Calculated properties

[r²SCAN+rVV10] bare Ru(0001) slab, surface Ru atom (bonded to 9 Ru, and to 2 C of the adsorbate; 0.3 Å above the adsorbate-free surface's top heavy atom) beside reacted W(CO)6 (split into C5O5W (on Ru) and CO (on Ru)), θ = 0.99 nm⁻² (remark: other products may be lower): minimum bond distance r_min(Ru–Ru) = 2.70 Å, longest Ru–Ru bond length = 2.80 Å, minimum Ru–C bond distance to the adsorbed species = 2.04 Å, d_max(Ru–C) to the adsorbate = 2.08 Å
[LAK on r²SCAN geometries] amorphous In-Ga-Zn-O (In:Ga:Zn = 3:1:2), In atom (bonded to 5 O; 3.78 Å from the defect) at an O vacancy holding two H (charge 0; as two H on metals; the missing O was bonded to 2 In and 1 Ga; nearest metals In at 1.8 Å, Ga at 2.1 Å, In at 2.4 Å, Ga at 3.1 Å and Zn at 3.4 Å) (remark: such values missed their lab check, which had only other elements; a learned potential made the glass; includes a lasting rearrangement of the glass): C_Q(¹¹⁵In) = -378 MHz
[rev-vdW-DF2] parallel bilayer of GaSe-type AlTe on InSe midway between AbbA BccB and AbbA CaaC stacking, site order bottom to top, uppercase = anion, coherently strained layers (remark: not checked against measurements; sensitive to the choice of valence shells): total energy relative to the AbbA BccB-stacked bilayer = 19.65 meV per unit cell, d_int (distance between the layers' facing atomic planes) = 3.362 Å
[transition-state theory on r²SCAN+rVV10] a-Si₃N₄ slab terminated by NH₂ (4.3 nm⁻²) and NH (4.3 nm⁻²), reaction N-H* + Ru(EtCp)2 → N-Ru(EtCp)* + EtCpH (Ru(EtCp)2 = bis(ethylcyclopentadienyl)ruthenium) at a full inhibitor layer of benzoic acid (bound by PhCOOH + NH2* → C7H5O2* + NH3; 4.3 per nm²), less one molecule per cell,, 1.16 nm² periodic slab, gas held at 10 Pa (remark: not checked against measurements; from a constrained structure, not a true saddle; its edge-sharing tetrahedra may be unusually reactive; one patch of a glass that a learned potential made; the final products' energy is unknown; the slab has a lower form; with estimated vibrations): log10(net TOF / s⁻¹) at 150 °C, without competing reactions = -56.2, log10(net TOF / s⁻¹) at 250 °C, without competing reactions = -45.8, log10(net TOF / s⁻¹) at 350 °C, without competing reactions = -38.6
[ωB97M-V/SMD//B3LYP-D4] reaction of the OH⁻ anion with Si(OSiH₃)(OH)₂–OSiH₃ (model compound for SiO₂) that cleaves the Si–O linkage in water, 3 added explicit waters, c(etchant) = 1 mol/L, along the associative path (remark: this method missed its lab check): Gibbs free energy of the reactant complex relative to the separated reactants at 25 °C = -15.1 kJ/mol, activation free energy ΔG‡ from the isolated reactants to TS1 at 25 °C (H transfer with formation of the Si-O bond) = 38.5 kJ/mol, free energy ΔG of the reaction intermediate referenced to infinitely separated reactants (adduct, 25 °C) = -1.1 kJ/mol, ΔG of TS2 vs. separated reactants (Si–O cleavage, 25 °C) = 24.9 kJ/mol, relative free energy of the product complex (PC) at 25 °C, with the sum of the isolated reactants set to zero = -14.8 kJ/mol
[DFT-r2SCAN] amorphous In-Ga-Zn oxide (In:Ga:Zn = 10:1:1), O atom (bonded to 4 In at 2.15 to 2.42 Å), defect-free, quenched sample 3 (remark: such values missed their lab check; a learned potential made the glass): C_Q(¹⁷O) = 2.99 MHz, EFG tensor asymmetry = 0.46
[detailed balance with unit sticking on RPBE//rev-vdW-DF2] WOF on tetragonal WSi₂(112) with Si termination (remark: the same calculation in rev-vdW-DF2 missed its lab check on binding energies): log10 of the desorption rate constant in s⁻¹ at 200 °C = -32.9, log10 of the desorption rate constant in s⁻¹ at 300 °C = -24.0, log10 of the desorption rate constant in s⁻¹ at 400 °C = -17.7
[ωB97M-V//r²SCAN+rVV10] OH-covered bixbyite In₂O₃(111), bridging OH site density 3.4 per nm², reaction O-H* + MoO2Cl2 → O-MoO2Cl* + HCl (first ligand exchange), periodic surface cell, 1.78 nm² (remark: not checked against measurements; a more strongly bound state lies off this path): adsorption energy before reaction (negative if bound) = -1.92 eV
[DFT-r2SCAN] polar Pca2₁ ZrO₂ with cation-site fractions of 6.25% Ga and 6.25% Ta, no applied stress, random alloy modelled by one Zr₂₈Ga₂Ta₂O₆₄ SQS, single-domain, axis convention: 1 the longest axis, 3 parallel to P on the fluorite-referenced branch (remark: not checked against measurements): stress-form piezoelectric constant (e33) = -1.81 C/m², stress-form piezoelectric constant (e31) = -2.88 C/m², stress-form piezoelectric constant (e32) = -2.27 C/m², stress-form piezoelectric constant (e15) = -0.45 C/m², stress-form piezoelectric constant (e24) = 0.88 C/m²
[transition-state theory with Eckart tunneling on r²SCAN-D4//ωB97X-D3(BJ)] gas-phase reaction HfCpCl3 + Si(NH2)(OSiH3)3 → Hf(NH2)CpCl2 + SiCl(OSiH3)3, second reactant: a molecular model of an amino group on oxide; surface modeled: silicon oxynitride (remark: not checked against measurements; another of the model's groups binds in the highest saddle, which may lie too low): log10 of the high-pressure-limit rate constant (cm³ molecule⁻¹ s⁻¹) at 100 °C = -25.1, log10 of the high-pressure-limit rate constant (cm³ molecule⁻¹ s⁻¹) at 200 °C = -23.9, log10 of the high-pressure-limit rate constant (cm³ molecule⁻¹ s⁻¹) at 300 °C = -23.1, log10 of the high-pressure-limit rate constant (cm³ molecule⁻¹ s⁻¹) at 400 °C = -22.5
[HSE06 ΔSCF on r²SCAN geometries] amorphous InGaZnO₄ with a low mass density of 5.24 g cm⁻³, O atom (neighbours Ga at 1.92 Å (which has 4 O), In at 2.16 Å (4 O), In at 2.37 Å (6 O), Zn at 2.37 Å (4 O); 2.19 Å from the defect) at an O vacancy (charge +2; the missing O was bonded to 1 In and 2 Ga; nearest metals Ga at 1.9 Å, Ga at 2.0 Å, In at 2.6 Å, In at 3.0 Å and Zn at 3.5 Å) (remark: not checked against measurements; a learned potential made the glass; without the cell's charged background, about 0.2 eV higher per unit of positive charge): O 1s binding energy relative to the average for oxygen in the defect-free film = 0.61 eV
[r²SCAN+rVV10//rev-vdW-DF2] the reaction CHCHCH* → CHCHC* + H* on Ni-terminated δ-Ni2Si(100) (axes b < a < c) (remark: not checked against measurements): energy of reaction with all species adsorbed separately = 0.17 eV
[a collision-limit estimate on r²SCAN-D4//PBE0-D3(BJ)] gas-phase reaction SnCl2(NHMe2) → SnCl2 + HNMe2 (remark: not checked against measurements): log₁₀ of the upper-bound high-pressure-limit rate coefficient in s⁻¹ at 200 °C = 6.0, log₁₀ of the upper-bound high-pressure-limit rate coefficient in s⁻¹ at 300 °C = 8.1, log₁₀ of the upper-bound high-pressure-limit rate coefficient in s⁻¹ at 400 °C = 9.7
[transition-state theory on rev-vdW-DF2//r²SCAN+rVV10] disordered RuO2 layer on Ru(0001), with 3.8 OH per nm² (a model of ruthenium's native oxide), reaction OH* + H2 → H* + H2O, 1.57 nm² cell, gas at 10 Pa (remark: r2SCAN+rVV10 missed its lab check on barriers; its electronic state is in doubt; one patch of a glass that a learned potential made): Arrhenius activation energy of the reaction from the adsorbed state at 250 °C = 0.54 eV, log10(k/s⁻¹) from the adsorbed state at 250 °C = 7.0, log10(k_−1/s⁻¹) for the reverse step at 250 °C = 3.2, log10 of the reactive sticking probability at 250 °C = -7.5
[r²SCAN+rVV10 with PBEsol's Born charges and ε∞] rutile TiO2 with 1 Ga for Ti and 1 interstitial H in 8 formula units, lowest arrangement found, stress-free, space group P1, the ideal rutile cell's axes a ≤ b, single domain at 0 K and fixed strain (remark: this method missed its lab check; the cell is polar, so this may be a frozen ferroelectric's response; undoped rutile TiO2 comes out much too soft): b-axis relative permittivity between −1 and +1 MV/cm = 122, ΔPb at 1 MV/cm (stiffer polarity) = 9.41 μC/cm2, energy stored per unit volume in a 1 MV/cm field along the stiffer of the ±b directions = 4.52 J/cm³, induced polarization ΔP at E = 1 MV/cm in the more polarizable sense of b = 11.95 μC/cm2, volumetric capacitive energy density at 1 MV cm⁻¹ along b, for the field sign giving the larger induced polarization = 5.18 J/cm³
[PBE0-D3(BJ)//ωB97X-D3(BJ)] gas-phase dissociative ionization e⁻ + AlMe2(OH2) → AlMe(OH2)⁺ + CH3 + 2 e⁻ (remark: not checked against measurements): thermochemical threshold Eth(0 K) = 8.60 eV